Compound & Symmetry & Case & Functional & Remark & Result \\
\hline
alpha-stannous sulfide & Pnma & (010) plane strained biaxially by -2.4% & r²SCAN & without LO-TO splitting & highest zone-center phonon frequency 296 cm-1 \\
Pd$_2$Mn & C2/m & - & PBEsol & not the ground state & net magnetic moment 1.49 μB/atom \\
MgWRh2 & P4/mmm & +4.5% biaxial strain in the (100) plane, other dimensions held & LDA & - & density of states within about 0.2 eV of the Fermi level 0.725 states/eV per atom; mean Fermi velocity 4.482 10⁵ m/s \\
AlIrZrMg & F$\bar{4}$3m & - & r²SCAN & - & lattice constant a 6.420 Å; density 8.403 g/cm³; mean distance to the nearest neighbour 2.780 Å \\
Ti2In & Cmcm & - & optB88-vdW & - & formation energy -0.13 eV/atom \\
Ba4PbTe5 & I4/mmm & - & BLYP & - & hole mass (harmonic mean over directions) 0.458 m_e \\
ZrPd2Ga & Fm-3m & - & r²SCAN & - & density of states within about 0.2 eV of the Fermi level 0.638 states/eV per atom; mean Fermi velocity 4.061 10⁵ m/s \\
Sr3Ga3Ge2SbO14 & P321 & - & SOGGA & - & mean electron effective mass 0.36 m_e \\
CaSrOTe & P6$_3$mc & - & vdW-DF2 & without LO-TO splitting & highest zone-center phonon frequency 526 cm-1 \\
In$_3$CuPd$_4$ & P4/mmm & - & WC & - & density of states within about 0.2 eV of the Fermi level 0.362 states/eV per atom \\
AuNb$_2$C & R$\bar{3}$m & - & r2SCAN+D3(BJ)-ATM+SOC & - & density of states within about 0.2 eV of the Fermi level 0.506 states/eV per atom; mean Fermi velocity 4.848 10⁵ m/s \\
BaHBrCl & Pm & at 4 GPa & HISS+SOC & - & lowest optical phonon at the zone centre (negative if imaginary) 53.16 cm⁻¹ \\
Hf$_4$BN$_3$ & Pm$\bar{3}$m & - & PET-OMAD-S (machine-learned potential) & - & volume 11.9 Å³/atom \\
Si$_7$C & Amm2 & (010) plane strained biaxially by -3% & LDA & - & density of states within about 0.2 eV of the Fermi level 0.152 states/eV per atom \\
PdTiGe & P$\bar{6}$2m & +3.6% (0001) biaxial strain, out-of-plane dimension fixed & r2SCAN-L & - & density of states within about 0.2 eV of the Fermi level 0.447 states/eV per atom; energy relative to the unstrained cell 38.83 meV/atom; mean in-plane stress, positive in tension 10.06 GPa \\
Hg$_2$OS & Cm & - & SOGGA & - & volume 19.9 Å³/atom \\